{"compound": "InIrSe3", "space_group": "C2/m", "system": "at 300 K", "method": "r²SCAN", "frequency below which heat is carried in 100 nm grains (50%) [cm-1]": 49, "frequency below which heat is carried in 100 nm grains (90%) [cm-1]": 106}
{"compound": "PbSb2O6-type manganese antimonate", "system": "calculated at 600 K", "method": "r2SCAN+U", "lattice thermal conductivity within one 100 nm grain (a) [W/(m K)]": 4.5, "lattice thermal conductivity within one 100 nm grain (b) [W/(m K)]": 4.5, "lattice thermal conductivity within one 100 nm grain (c) [W/(m K)]": 2.4}